DFT (r2SCAN) gives NiAl3 (Pnma) (cementite-type structure, axes c < a < b, in shear on (110) along [001], other stresses relaxed) a modulus of rigidity at low strain of 85 GPa.
DFT-PBEsol gives Co (P6_3/mmc, No. 194) (in shear on (10-10) along [-12-10], other stresses relaxed) a modulus of rigidity at low strain of 113 GPa.